Relaxed structures from a DFT study of the gas-phase protolysis VOCl3 + CH3OH → VO(CH3O)Cl2 + HCl

They can include metastable forms and fragments. Learned potentials proposed many of the starting structures.

A free molecule (1 C, 2 Cl, 3 H, 2 O and 1 V atoms, singlet), relaxed in ωB97X-D3(BJ):
9
pbc="F F F"
V -0.278 1.025 -0.835
C 0.287 -1.165 0.949
H 0.056 -2.194 0.636
H 1.343 -0.935 0.737
H 0.087 -1.055 2.026
O -0.564 -0.276 0.24
Cl -1.123 0.593 -2.767
Cl -1.059 2.855 -0.013
O 1.251 1.151 -0.974
